Calculated properties

LC-ωPBE-D3(BJ)/SMD//B3LYP-D4 run on H3O⁺-driven hydrolytic Si–O bond breaking in aqueous solution for Si(C6H5)(OH)2–OSiH3, a cluster model of a low-k film or silane monolayer, plus 3 explicit H2O, etchant conc. 1 M, proceeding associatively (remark: this method missed its lab check; probably too high, as the hydronium must stay beside the bond) finished: free energy of the pre-reaction complex with respect to the isolated reactants at 25 °C = 31.7 kJ/mol, ΔG_TS1 referenced to the separate reactants (Si–O bond making and H transfer, T = 25 °C) = 79.4 kJ/mol, Gibbs free energy change for forming the intermediate adduct from the separated reactants at 25 °C = 74.7 kJ/mol, Gibbs free energy of TS2 (Si–O bond cleavage with H transfer) relative to the separated reactants at 25 °C = 74.2 kJ/mol, free energy of the product complex with respect to the isolated reactants at 25 °C = 51.7 kJ/mol
a mean-field microkinetic model on rev-vdW-DF2 (worse than guessing on published processes) run on thermal ALD of CuAl on Al/Cu-terminated η2-CuAl(001) (axes b < c < a) from Cu(acac)2, then Al(CH3)3, doses: 10 Pa for 2 s then 100 Pa for 10 s, with 5 s purges, acac: acetylacetonate (remark: this model missed its lab check; growth from the precursor alone may be false; the precursor already loosens a ligand as it lands; the model has no sink for the precursor's carbon, so any that stays limits growth; saturation is unsure, as dense layers rebuild the surface; no growth of CuAl, with solid Al2O3 favoured; that may be false, as this functional puts deposition too far uphill) finished: net per-cycle Al growth at 100 °C = 0.00 atoms/nm², net per-cycle Cu growth at 100 °C = 0.00 atoms/nm², net per-cycle Al growth at 200 °C = 0.00 atoms/nm², net per-cycle Cu growth at 200 °C = 0.00 atoms/nm²
HSE06 run on ZrSiO4 (#141), nearest-neighbor F_O–V_O pair, charge -2, spin 1/2, about Cs symmetry, nucleus: O with 1 Si at 1.73 Å and 2 Zr at 2.10 to 2.23 Å, 3.89 Å from the atom with the most spin, mean of 2 alike finished: ¹⁷O A-tensor eigenvalue of smallest magnitude = -15.0 MHz, principal component of A(¹⁷O) with the second-largest magnitude = -15.5 MHz, principal component of A(¹⁷O) with the largest absolute value = -18.7 MHz, core-polarization contribution to the ¹⁷O isotropic hyperfine coupling constant = 0.15 MHz
LAK on r2SCAN geometries run on amorphous In-Zn-O with In:Zn = 1:5, Zn atom (bonded to 4 O; 3.84 Å from the defect) (the higher in coupling of 2 such) at interstitial H (charge -1; as a hydroxyl; nearest metals Zn at 2.0 Å, Zn at 2.3 Å, Zn at 2.5 Å, Zn at 2.5 Å and Zn at 2.8 Å) (remark: such values missed their lab check; a learned potential made the glass; it may ionize in a larger cell; metals trap two of the electrons, and in HSE06 such forms are almost never as stable as charge +1) finished: ⁶⁷Zn quadrupolar coupling constant C_Q = 29.1 MHz
r2SCAN+rVV10 run on α-cristobalite SiO2(101) surface with 4.9 single silanol groups/nm², reaction O-SiMe(NMe2)2* + NH3 → O-SiMe(NH2)(NMe2)* + HNMe2 (co-reactant's ligand exchange; following O-H* + SiMe(NMe2)3 → O-SiMe(NMe2)2* + HNMe2; the grafted Si is bonded to one O of the surface), cell area 1.63 nm² finished: vacuum-referenced highest occupied level of the unreacted slab = -5.11 eV, slab LUMO energy relative to vacuum before the reaction step = -0.97 eV, change in the supercell dipole moment along the outward surface normal from the pre-reaction surface to the TS = 0.52 e Å
r2SCAN ΔSCF on r2SCAN+rVV10 geometries run on fluorinated (001)-oriented m-HfO2 slab with 7.6 bridge-bonded F atoms per nm², P atom (bonded to 3 H, and to Hf of the surface) of intact adsorbed PH3, adsorbed at a surface density of 0.95 × 10¹⁴ per cm² (remark: its lab check passed, but had no case like this; one of several forms of this termination; the surface is metastable, as it has a lower form) finished: E_B(P 2p3/2) (adsorbate-free surface E_vac = 0, calibrated to one experimental line) = 137.17 eV
transition-state theory with Eckart tunneling on r2SCAN-D4//ωB97X-D3(BJ) run on gas-phase formation of Pt(CH3CH2O)Cl(CO)2 and HCl from PtCl2(CO)2 and CH3CH2OH by protonolysis (remark: the same calculation in ωB97M-V missed its lab check on rates) finished: log10 of the bimolecular rate constant in cm³/(molecule·s) at 100 °C (high-pressure limit) = -28.3, log10 of the bimolecular rate constant in cm³/(molecule·s) at 200 °C (high-pressure limit) = -25.5, log10 of the bimolecular rate constant in cm³/(molecule·s) at 300 °C (high-pressure limit) = -23.7, log10 of the bimolecular rate constant in cm³/(molecule·s) at 400 °C (high-pressure limit) = -22.4
rev-vdW-DF2 run on reaction PtO(MeCp)* → PtO* + (MeCp)* on Pt(111) (remark: the barrier may be far too high, as the path may not begin at the reactant's lowest pose) finished: d(Pt–C) at the transition state for the bond being cleaved = 2.56 Å, abs(ν_imag) at the TS, rigid slab = 154 cm-1, net adsorbate charge at the transition state from Bader analysis = 0.11 e, E_ZPE(TS) − E_ZPE(IS) = -0.03 eV
LAK on r2SCAN geometries run on InGaZnO4 (amorphous, quench rate = 3 K/ps), O atom (bonded to 2 Ga and 1 Zn; 3.85 Å from the defect) at interstitial H (charge -1; as a hydroxyl; nearest metals Ga at 2.4 Å, Zn at 2.4 Å, In at 2.5 Å, In at 2.8 Å and Ga at 3.3 Å) (remark: such values missed their lab check; a learned potential made the glass; it may ionize in a larger cell; metals trap two of the electrons, and in HSE06 such forms are almost never as stable as charge +1; includes a lasting rearrangement of the glass; the sign means little, as η is near 1) finished: ¹⁷O quadrupolar coupling constant C_Q = -5.05 MHz
r2SCAN-D4//ωB97X-D3(BJ) run on entrance-channel complex of the gas-phase Al(C2H5)3 + PH3 → Al(C2H5)2(PH2) + C2H6 protolysis, spin-zero state (remark: not checked against measurements) finished: ΔH(298 K) relative to separated reactants = -48.6 kJ/mol
transition-state theory on PBEsol with r2SCAN+rVV10's prefactor run on single Zn adatom at an A step (with a square microfacet) of Os(0001) (remark: the same calculation in r2SCAN+rVV10 missed its lab check on barriers; only a scale, as the barrier is under 3 kT) finished: hopping rate per path for step descent at 25 °C = 2.5e+11 s⁻¹, hopping rate per path for step descent at 100 °C = 3.8e+11 s⁻¹, hopping rate per path for step descent at 250 °C = 5.9e+11 s⁻¹, hopping rate per path for step descent at 400 °C = 7.6e+11 s⁻¹
TASK on r2SCAN geometries run on InAlP2 (P-4m2) with Zn on 6.25% of the In sites (6.8×10²⁰ cm⁻³), ordered alloy, periodic array of neutral dopants, at the undoped r2SCAN lattice, no spin-orbit coupling (remark: the same calculation in HSE06 missed its lab check; the band edge that is followed isn't the host's outermost in this method) finished: computed change in the gap between the host-like VBM and CBM on doping = -0.012 eV
rev-vdW-DF2 run on HI on Si-terminated Mo3Si(110) with 6.7 I atoms per nm² preadsorbed, supercell area of 1.35 nm² finished: adsorbate net charge from Bader charge analysis = -0.05 e, adsorbate-induced work function change = 0.20 eV, top harmonic vibrational frequency of the adsorbed species = 1880 cm-1
HSE06 ΔSCF on r2SCAN+rVV10 geometries run on OH-terminated m-ZrO2(001) (7.5 bridging OH nm⁻²), Al atom (in AlCl2; bonded to 2 Cl, and to 3 O of the surface) of the adsorbed product of the step O-H* + AlCl3 → O-AlCl2* + HCl, adsorbed at a surface density of 0.93 × 10¹⁴ per cm² (remark: not checked against measurements; the product may have lower forms) finished: Al 2p3/2 chemical shift referenced to the aluminum atom bonded to 3 Cl in the free AlCl3 molecule = -3.48 eV
DD-PBE0 on HSE06 geometries run on tetragonal SrTiO3 (I4/mcm), W on Ti's site, charge +1, spin 1/2, about C1 symmetry, nucleus: Ti with 6 O at 1.88 to 2.02 Å, 3.92 Å from the atom with the most spin (remark: hardly checked against measurements for such a metal; some of the distortion may be the host's own; the orbital term is left out, and may be large) finished: ⁴⁷Ti anisotropic hyperfine coupling b (A∥ = a + 2b) = 1.61 MHz
HISS run on interstitial Cl in amorphous Ga-Zn oxide (Ga:Zn = 1:2), at a site where it rests at charge -1 as a chloride ion, with Cl bonded to Zn at 2.29 Å, Zn at 2.59 Å, Zn at 2.78 Å, Zn at 2.79 Å, Fermi level at the conduction band minimum, against ½Cl2 (remark: a learned potential made the glass; not checked against measurements; one site in one model; includes a lasting rearrangement of the glass) finished: defect formation energy, q = -1 = -1.80 eV
transition-state theory with Eckart tunneling on ωB97M-V//ωB97X-D3(BJ) run on gas-phase formation of Rh(CH3O)2F4 and HF from Rh(CH3O)F5 and CH3OH by protonolysis (remark: this method missed its lab check on rates; spin-contaminated; a ground state's spin is unsure; needs a change of spin, so may be far slower; another path, which needs no crossing of spins, may set the rate; overstated, as the saddle lies below the reactants) finished: high-pressure-limit log10 reaction probability per collision at 100 °C on the quartet surface = -0.4, high-pressure-limit log10 reaction probability per collision at 200 °C on the quartet surface = -1.0, high-pressure-limit log10 reaction probability per collision at 300 °C on the quartet surface = -1.4, high-pressure-limit log10 reaction probability per collision at 400 °C on the quartet surface = -1.7
r2SCAN run on InP (#216), In-site C in the core of the 30° In-core Shockley partial, Burgers vector 1/6⟨112⟩, line along ⟨110⟩, glide plane (111), core structure: glide set, with its core atoms paired along the line, one defect per 16.7 Å of line (remark: this method missed its lab check in Si; includes the potential of a charged line, which depends on the cell) finished: binding energy to the dislocation in charge state +1 (positive = attractive) = 1.68 eV
ωB97M-V/SMD//B3LYP-D4 run on aqueous Hf(OH)3-OHf(OH)3 + HF2⁻ reaction (Hf–O cleavage, HfO2 cluster model), 4 additional explicit H₂O, etchant at 1 mol L⁻¹, path starting with binding of the new group at the metal center (remark: this method missed its lab check; the metal has fewer neighbors than in many solids, so may react far more easily than its film; the metal may hold too few waters; ωB97M-V's barriers on metals are below measured ones; forms with a further bridge, which can be much lower, were left out) finished: gas-phase electronic contribution to the activation free energy at 25 °C = 32.2 kJ/mol, continuum solvation correction ΔΔG_solv to the free-energy barrier at 25 °C = 20.8 kJ/mol, zero-point component ΔE_ZPE of the Gibbs activation energy at 25 °C = -1.6 kJ/mol, thermal enthalpy correction to ΔG‡ (excluding ZPE) at 25 °C = -3.7 kJ/mol, entropic barrier −TΔS‡ at 25 °C = 8.0 kJ/mol
HSE06 run on alpha-Al2O3 (#167), nearest-neighbor Ge_Al–La_Al pair, charge +2, spin 1/2, about C1 symmetry, nucleus: O with 4 Al at 1.86 to 1.98 Å, 2.57 Å from the atom with the most spin finished: ¹⁷O A-tensor eigenvalue of smallest magnitude = 1.42 MHz, principal component of A(¹⁷O) with the second-largest magnitude = 1.45 MHz, principal component of A(¹⁷O) with the largest absolute value = -14.1 MHz, core-polarization contribution to the ¹⁷O isotropic hyperfine coupling constant = 4.09 MHz
HSE06 run on normal C-C bond near the interface between SiO2 and the polar faces of 4H-SiC (model 4), 1.1 Å into the 4H-SiC from interface 1, the Si face, (0001), of 4H-SiC against SiO2, at a site bonded to 1 C + 3 Si (remark: one site in one model; the defect moves or rebonds away from this site) finished: shortest distance across the site, C-C (charge state +1) = 1.58 Å
B2GP-PLYP-D3(BJ)//ωB97X-D3(BJ) run on gas-phase ion-pair formation e⁻ + Mg(tBu)2 → Mg(tBu)⁻ + tBu⁺ + e⁻ (remark: not checked against measurements) finished: E_th (thermochemical, 0 K) = 7.70 eV
TASK on r2SCAN+rVV10 geometries run on Ta-doped 2H-MoTe2 (P63/mmc) with 4.17% of Mo sites substituted (5.4×10²⁰ cm⁻³), bulk layered material, ordered neutral dopants, lattice constants fixed at pristine r2SCAN+rVV10 values, SOC neglected (remark: the same calculation in HSE06 missed its lab check) finished: optical (conductivity) effective mass of holes in the c direction (undoped host, RBA, same carrier density) = 2.01 m_0, optical effective mass perpendicular to the c axis of the undoped host in the rigid-band approximation at the same hole concentration = 0.926 m_0
rev-vdW-DF2 run on activated complex for oxygen diffusion into the (10-11) face of ruthenium, 10.6 atoms of O per nm² adsorbed (7 per cell), weakest-bound atom between its most favourable site at most 2.15 Å below the surface and its most favourable site 2.15–4.3 Å below, the others remaining on the surface finished: O height above the topmost atoms of the clean surface = -2.59 Å, d_min(O–Ru) = 1.85 Å, shortest distance from this oxygen atom to another oxygen atom of the layer = 3.94 Å, Bader charge of the oxygen atom = -0.91 e
r2SCAN ΔSCF run on amorphous In-Ga oxide (In:Ga = 1:1), In atom (with a share of the trapped electrons; neighbours O at 2.08, 2.11 and 2.27 Å; nearest metal Ga at 2.65 Å; 1.47 Å from the defect) at an O vacancy with one H 3.3 Å away (charge -1; as H on metal; the missing O was bonded to 1 In and 2 Ga; the metals nearest to the vacant site are In at 1.5 Å, Ga at 1.7 Å, Ga at 2.7 Å, Ga at 3.5 Å and In at 3.7 Å) (remark: not checked against measurements; a learned potential made the glass; metals trap two of the electrons, and in HSE06 such forms are almost never as stable as charge +1; without the cell's charged background, about 0.2 eV higher per unit of positive charge) finished: indium 3d core-level binding energy minus its mean value in the film without defects = -0.30 eV
r2SCAN+rVV10 run on amorphous SiOₓ with x = 1.5 (modelled as Si44O66), reaction Si-Si + H2 → Si-H + H-Si of one molecule with one Si-Si bond, at one 2.36 Å bond picked for a low transition state and for a low product, with the attacked Si bonded to 2 O and 2 Si, and the leaving Si to 2 O and 2 Si at angles of 100°, 101° and 108° to the bond (remark: the glass is a bond-switching model; the highest of 2 saddles) finished: computed E_g(Γ) at the transition state = 2.94 eV
binary-encounter-Bethe (BEB) theory on G0W0 levels//ωB97X-D3(BJ) run on gaseous RuO2, name: ruthenium dioxide (remark: not checked against measurements) finished: total electron-impact ionization cross section at 100 eV = 8.64 Å², total electron-impact ionization cross section at 200 eV = 7.36 Å², total electron-impact ionization cross section at 500 eV = 4.59 Å², total electron-impact ionization cross section at 1000 eV = 2.85 Å²
r2SCAN+rVV10 run on initially bare diamond(100), with symmetric dimers (2×1), after adsorbing 4.0 HCl per nm², 1.01 nm² supercell (remark: r2SCAN+rVV10's magnetism here may be an artefact; this method missed its lab check on level shifts) finished: change in vacuum level on surface modification, aligned to the potential in the slab interior = -0.27 eV
transition-state theory on RPBE with PBEsol's prefactor run on single palladium adatom at the B-type step edge, with its triangular microfacet, on rhodium (111) (remark: the same calculation in r2SCAN+rVV10 missed its lab check on barriers; only a scale, as the barrier is under 3 kT) finished: rate constant k(250 °C) per path for terrace hops = 1.1e+11 s⁻¹, rate constant k(400 °C) per path for terrace hops = 2e+11 s⁻¹
r2SCAN run on amorphous Ga-Zn-O with Ga:Zn = 5:1, O atom (neighbours Ga at 1.86 Å (which has 4 O), Ga at 1.89 Å (4 O), Ga at 1.93 Å (5 O); 2.45 Å from the defect) at interstitial H (charge -1; as H on metal; nearest metals Ga at 1.7 Å, Ga at 1.8 Å, Ga at 2.8 Å, Ga at 3.0 Å and Ga at 3.6 Å) (remark: such values missed their lab check; a learned potential made the glass; usually not the lowest form at this charge; includes a lasting rearrangement of the glass) finished: ¹⁷O quadrupolar coupling constant C_Q = 5.95 MHz, quadrupolar asymmetry parameter η_Q = 0.35
LAK on r2SCAN geometries run on Zn2SnO4 (P4122) with Ti replacing 6.25% of the Zn atoms, i.e. 1.5×10²¹ Ti atoms per cm³, charge-neutral periodic doping, site bonded to 6 oxygen atoms, cell fixed to the undoped r2SCAN lattice, dopant site symmetry 2, no spin-orbit interaction (remark: the same calculation in HSE06 missed its lab check) finished: m*_opt (electrons) = 0.491 m_0, unscreened Drude plasma energy = 2.08 eV
RPBE + harmonic transition-state theory on rescaled rev-vdW-DF2 geometries and vibrations run on inward diffusion of O at the Si/Ti-terminated C54-TiSi2(131) surface, axes a < b < c, the most weakly bound atom of an adsorbed layer of 9.5 O atoms/nm² (7 per cell), with the others left on the surface, from its most stable site on the surface to that up to 2.15 Å deep (remark: not checked against measurements) finished: log10 k (k in s⁻¹) at 200 °C = 0.8, log10 k (k in s⁻¹) at 300 °C = 2.9, log10 k (k in s⁻¹) at 400 °C = 4.4